Simulation summary

AlH(CH3)2I* → AlH(CH3)I* + CH3* on Al-terminated θ-CuAl2(001) | harmonic transition-state theory on optB88-vdW//rev-vdW-DF2 (remark: the same calculation in rev-vdW-DF2 missed its lab check on barriers) | log10 kf(200 °C) in s⁻¹: 4.0 | log10 kf(300 °C) in s⁻¹: 5.3 | log10 kf(400 °C) in s⁻¹: 6.2 | log10 of the reverse reaction rate per site in s⁻¹ at unit coverages and 300 °C: 3.9
alpha-Al2O3, Mo-for-Al substitution (Mo_Al), charge-neutral, N↑ − N↓ = 3 | HSE06 | separation between the molybdenum atom and each of its 3 nearest oxygen atoms: 2.02 Å | Mo–O bond-stretching stiffness for each of the 3 O atoms closest to Mo: 12.8 eV/Å² | molybdenum–oxygen separation for the 4th to 6th closest neighbouring oxygen atoms: 2.07 Å | bond-stretching force constant k between Mo and its 4th through 6th closest O atoms: 9.4 eV/Å²
gas-phase dissociative electron attachment e⁻ + Ru(Me-amd)(CO)2 → Ru(CO)2⁻ + Me-amd, Me-amd: N,N'-dimethylacetamidinato | r²SCAN-D4//ωB97X-D3(BJ) (remark: not checked against measurements) | 0 K thermochemical threshold energy: 2.41 eV
CH2-bridged OSG (SiCOH) with CH2 at 25% of the bridging sites (modeled as Si32C16O48H32), one Kr atom, in the ring of 10 Si, 3 C and 7 O atoms forming one cell's bottleneck, centered 1.6 Å from the closest atom of the undeformed glass, with a closest contact of 2.42 Å between Kr and H | r²SCAN on r²SCAN+rVV10 geometries (remark: not checked against measurements; the glass is a bond-switching model) | percolation barrier for permeation through the glass, measured from the free gas: 1.74 eV | activation energy for diffusion, from the most stable site to the top of the easiest path through the glass: 1.81 eV
Mg + Re system (two neutral atoms in free space), for the lowest-energy unrestricted determinant found | scalar-relativistic r²SCAN | number of spin-up minus spin-down electrons with the atoms 1.2 Å apart: 1 | number of spin-up minus spin-down electrons with the atoms 1.3 Å apart: 1 | number of spin-up minus spin-down electrons with the atoms 1.4 Å apart: 3 | number of spin-up minus spin-down electrons with the atoms 1.5 Å apart: 3 | number of spin-up minus spin-down electrons with the atoms 1.6 Å apart: 3 | number of spin-up minus spin-down electrons with the atoms 2.2 Å apart: 5
the reaction acac* + N2H4* → Hacac* + NH2NH* on Rh(211), Hacac: acetylacetone (enol), acac: acetylacetonate | r²SCAN+rVV10//rev-vdW-DF2 (remark: the same calculation in rev-vdW-DF2 missed its lab check; a lower minimum lies just before the saddle; the slab's lower magnetic state isn't used) | activation energy relative to the separately adsorbed reactants: 0.45 eV
α-cristobalite SiO2(101) with 4.9 single Si-OH groups per nm², reaction O-InMe2* + H2O + H2O → O-InMe(OH)* + CH4 + H2O (co-reactant's ligand exchange; following O-H* + InMe3 → O-InMe2* + CH4; the grafted In is bonded to one O and one OH of the surface), 1.63 nm² surface cell | r²SCAN+rVV10 | ZPE(TS) − ZPE(adsorbed state): -0.17 eV | zero-point vibrational energy (ZPVE) correction to the TS energy, relative to the separated reactants: 0.06 eV | zero-point correction to the co-adsorption energy of both molecules before reaction: 0.23 eV | zero-point energy correction to the reaction energy from the separated reactants to the separated products: 0.02 eV
amorphous phase of In-Ga-Zn-O with 2:1:1 cation stoichiometry, O atom (bonded to 2 In and 1 Ga; 3.18 Å from the defect) at an O vacancy holding one H (charge -1; as H on metal; the missing O was bonded to 1 In, 1 Ga and 1 Zn; nearest metals In at 2.2 Å, In at 2.6 Å, Ga at 3.3 Å, Zn at 3.6 Å and Ga at 3.8 Å) | LAK on r²SCAN geometries (remark: such values missed their lab check; a learned potential made the glass; it may ionize in a larger cell; metals trap two of the electrons, and in HSE06 such forms are almost never as stable as charge +1; includes a lasting rearrangement of the glass) | ¹⁷O C_Q: 4.19 MHz
amorphous Si3N4 surface with 4.3 NH2 nm⁻² and 4.3 NH nm⁻², reaction [C6H4N3]* + Hf(NMe2)4 → NMe2* + [C6H4N3]Hf(NMe2)3 (Hf(NMe2)4 = tetrakis(dimethylamido)hafnium) at a full inhibitor layer of benzotriazole (bound by benzotriazole + NH2* → C6H4N3* + NH3; 3.4 per nm²), less one molecule per cell,, 1.16 nm² surface unit cell, gas-phase pressure of 10 Pa | transition-state theory on r²SCAN+rVV10 (remark: not checked against measurements; from a constrained structure, not a true saddle; its edge-sharing tetrahedra may be unusually reactive; one patch of a glass that a learned potential made; the slab has a lower form; the top may be a constrained point on the way into the layer; with estimated vibrations) | log10 of the net turnover frequency in s⁻¹ at 150 °C, neglecting competing reactions: -16.4 | log10 of the net turnover frequency in s⁻¹ at 250 °C, neglecting competing reactions: -14.6 | log10 of the net turnover frequency in s⁻¹ at 350 °C, neglecting competing reactions: -13.3
gas-phase dissociative electron attachment e⁻ + ZnEt(nBu) → ZnEt⁻ + nBu | PBE0-D3(BJ)//ωB97X-D3(BJ) (remark: not checked against measurements) | 0 K thermochemical threshold energy: 2.02 eV
electron-induced loss of a singly charged fluorine cation from gas-phase YF3 leaving neutral YF2 and 2 free electrons | r²SCAN-D4//ωB97X-D3(BJ) (remark: not checked against measurements) | 0 K thermochemical threshold energy: 24.16 eV
dissociation of adsorbed CH3CH into adsorbed CH2CH and H on Mo(111) | r²SCAN+rVV10//rev-vdW-DF2 (remark: the same calculation in rev-vdW-DF2 missed its lab check) | activation energy from the adsorbed reactant: 0.18 eV
amorphous InGaZnO4, O atom (bonded to 2 In, 1 Ga and 1 Zn; 3.93 Å from the defect) at interstitial H (charge -1; as a hydroxyl; nearest metals Ga at 2.4 Å, Ga at 2.5 Å, Zn at 2.8 Å, Ga at 2.9 Å and Ga at 3.1 Å) | r²SCAN (remark: not checked against measurements; a learned potential made the glass; metals trap two of the electrons, and in HSE06 such forms are almost never as stable as charge +1; without the cell's charged background, about 0.2 eV higher per unit of positive charge; with the core hole its sign may differ) | initial-state ΔBE(O 1s) vs. the O mean in the defect-free film: 0.48 eV | O 1s binding energy shift in the initial-state approximation, relative to the same atom without the defect: 0.08 eV
O vacancy near the amorphous Al2O3/amorphous In3GaZn2O8 interface, at a depth of 2.8 Å in amorphous In3GaZn2O8 from interface 2, with 1 Ga, 1 In and 1 Zn nearest neighbors | HSE06 (remark: one site in one model; this method missed its lab check) | isotropic 115In hyperfine parameter at the most spin-polarized atom in charge state +1: 2803.5 MHz
amorphous Ru50Ti50, NM calculation, pair cutoffs ri + rj + 0.45 Å from covalent radii | r²SCAN (remark: a learned potential made the glass) | mean Ru-Ru coordination number: 5.35 | mean number of Ti neighbours of Ru: 7.16 | mean number of Ru neighbours of Ti: 7.16 | mean Ti-Ti coordination number: 6.56
organosilicate glass (SiCOH) with CH3/Si = 1 (Si22C22O33H66 model), one H2O molecule, at the bottleneck of one simulation cell, centered 1.71 Å from the nearest atom of the unperturbed glass, shortest guest–host contact H···O 1.87 Å | r²SCAN+rVV10 (remark: not checked against measurements; the glass is a bond-switching model; a lower path may be missing) | percolation barrier for permeation through the glass, measured from the free gas: -0.14 eV | activation energy for diffusion, from the most stable site to the top of the easiest path through the glass: 0.42 eV | zero-point contribution to the permeation barrier: 0.10 eV
the reaction Sc(CH3C(CH2)CH3)Cl2* → ScCl2* + CH3C(CH2)CH3* on Al/Sc-terminated Al3Sc(111) | rev-vdW-DF2 (remark: this method missed its lab check; only an estimate, as no saddle converged) | activation energy from the adsorbed reactant: 0.54 eV
C on S's site in free-standing monolayer WS2 (2H) under 4% biaxial tension | r²SCAN+rVV10 + SOC (remark: such values missed their lab check) | trap level Et − Ev (0/-1): 1.00 eV | trap depth Ec − Et (0/-1): -0.01 eV | defect level ε(0/-1) with respect to the vacuum level: -4.67 eV
amorphous In2O3, O atom (bonded to 3 In; 2.89 Å from the defect) at interstitial H (charge -1; as H on metal; nearest metals In at 1.8 Å, In at 1.9 Å, In at 2.8 Å, In at 2.9 Å and In at 3.5 Å) | HSE06 on r²SCAN geometries (remark: such values missed their lab check; a learned potential made the glass; usually not the lowest form at this charge; the sign means little, as η is near 1) | ¹⁷O C_Q: 4.43 MHz
bare Si(100), with buckled dimers (p(2×2)), Si3H8 adsorbed, 1.18 nm² cell | r²SCAN+rVV10 | molecular adsorption energy, E(surface + molecule) − E(surface) − E(molecule): -0.77 eV
Al5Mo [R-3c], Mo on Al's site, site of multiplicity 18 and symmetry .2 | PBEsol + dilute-defect thermodynamics (remark: not checked against measurements) | E_f^eff (300 °C, stoichiometric): 2.21 eV | apparent activation energy of defect formation at 300 °C for a 0.2 at.% Al excess: 3.11 eV | apparent activation energy of defect formation at 300 °C for a 0.2 at.% Mo excess: 0.00 eV
pristine W(110) compared with an amorphous Si3N4 surface carrying 4.3 NH2 and 4.3 NH groups per nm², initial uptake of HfCl4 after the inhibitor benzotriazole (100 Pa; a layer with a one-molecule gap in each cell wherever it stays), precursor supplied at 10 Pa | transition-state theory on r²SCAN+rVV10 (no better than guessing on published processes) (remark: this method missed its lab check on sticking probabilities; first steps on ideal surfaces, not a film's selectivity; one patch of a glass that a learned potential made; the limits are for a further step that takes 1 s or no time; the slab has a lower form; this approach missed its lab check on selectivity; uptake on Si3N4 is rough; uptake on W(110) may be too high) | lower limit of log_10[R_uptake(W(110))/R_uptake(Si3N4)] at 150 °C: 0.0 | lower limit of log_10[R_uptake(W(110))/R_uptake(Si3N4)] at 250 °C: 0.9 | lower limit of log_10[R_uptake(W(110))/R_uptake(Si3N4)] at 350 °C: 1.6 | upper end of the range of log10(rate on W(110) / rate on Si3N4) for uptake at 150 °C: 5.9 | upper end of the range of log10(rate on W(110) / rate on Si3N4) for uptake at 250 °C: 5.3 | upper end of the range of log10(rate on W(110) / rate on Si3N4) for uptake at 350 °C: 5.2
gas-phase ion-pair formation e⁻ + Fe(CO)3(CNMe) → Fe(CO)2(CNMe)⁻ + CO⁺ + e⁻, CNMe: methyl isocyanide | PBE0-D3(BJ)//ωB97X-D3(BJ) (remark: not checked against measurements; the double hybrid and the other functionals disagree; a ground state's spin is unsure) | 0 K thermochemical threshold energy: 14.22 eV
gaseous AlF3 | PBE0-D3(BJ) | μD: 0.00 D | HOMO energy (E_HOMO): -11.77 eV | computed ε_LUMO − ε_HOMO: 10.08 eV | vibrational zero-point energy: 20.3 kJ/mol | standard molar entropy at 298 K: 278 J/(mol K)
phosphorus-doped oxide (PSG) with 1 P per 8 Si (Si32P4O74 cell), reaction P-O + H2 → P-H + H-O of one molecule with one P-O bond, a single typical 1.59 Å bond between the attacked P (bound to 4 O) and the leaving O (bound to 2 P, bond angle 133°) | r²SCAN on r²SCAN+rVV10 geometries (remark: not checked against measurements; the glass is a bond-switching model) | energy of the pre-reaction complex relative to the gas-phase molecule and the bare glass: 0.01 eV
3C-SiC, Ta-for-C substitution (Ta_C), charge state +1, Ta relaxed off-center | r²SCAN | on-site spring constant k_min of tantalum in the most compliant direction: 16.1 eV/Å² | on-site force constant of Ta along the intermediate principal axis: 37.3 eV/Å² | Ta self-force constant along the stiffest principal axis: 37.3 eV/Å²
surface reaction of acac ligands with adsorbed H2O to adsorbed Hacac and OH on Ru(0001), Hacac: acetylacetone (enol), acac: acetylacetonate | optB88-vdW//rev-vdW-DF2 (remark: the same calculation in rev-vdW-DF2 missed its lab check) | activation energy relative to the separately adsorbed reactants: 0.16 eV
polar orthorhombic (space group No. 29) Hf0.5Zr0.5O2 co-substituted with La (3.12% of cation sites) and Gd (3.12% of cation sites) plus compensating O-site vacancies (1.56% of O sites), zero stress, one Hf15Zr15LaGdO63 special quasirandom structure (SQS) | r²SCAN+rVV10 | average Born effective charge of La: 4.24 e | average Born effective charge of Hf: 5.23 e | average Born effective charge of Zr: 5.30 e | average Born effective charge of Gd: 4.06 e | average Born effective charge of O: -2.64 e
gaseous BeF, name: beryllium monofluoride | ωB97X-D3(BJ) | Be–F separation: 1.378 Å
SO2 adsorbed on bare monoclinic ZrO2(-111), coverage 0.75 per nm², intact | r²SCAN+rVV10 | closest bonding distance of adsorbate O to surface Zr: 2.21 Å | closest bonding distance of adsorbate S to surface O: 1.60 Å | largest S-O bond length change, adsorbed minus free molecule: 0.089 Å
bare Cu(111) slab, reaction Hf(NMe2)4 → Hf(NMe2)3* + NMe2* (Hf(NMe2)4 = tetrakis(dimethylamido)hafnium) at a full inhibitor layer of (dimethylamino)dimethyl(octyl)silane (bound by SiMe2(nOct)(NMe2) → SiC12H28N* + ½ H2; 1.3 per nm²), 1.48 nm² supercell | r²SCAN+rVV10 (remark: not checked against measurements; an unconfirmed saddle; the inhibitors move aside, over an unknown barrier) | transition-state energy referenced to the reactants at infinite separation: 0.35 eV | ΔE‡ (from the adsorbed state): 1.10 eV
Ti-doped β-Ga2O3 (C2/m, 4.17% of Ga sites substituted, 1.6×10²¹ cm⁻³), uncharged dopants in a regular array, each next to 6 oxygen atoms, r2SCAN lattice as before doping, mirror-only site symmetry, SOC ignored | r²SCAN (remark: not checked against measurements; dopant states pin the Fermi level, so the carrier count is an estimate) | mean energy of the second-lowest majority-spin Ti d level in the conduction band (above the valence band edge): 4.45 eV | bottom of the second-lowest majority-spin Ti d level in the conduction band (above the valence band edge): 4.30 eV | top of the second-lowest majority-spin Ti d level in the conduction band (above the valence band edge): 4.70 eV | filling of the second-lowest majority-spin Ti d level in the conduction band: 0.0 % | share on Ti of the second-lowest majority-spin Ti d level in the conduction band: 83 %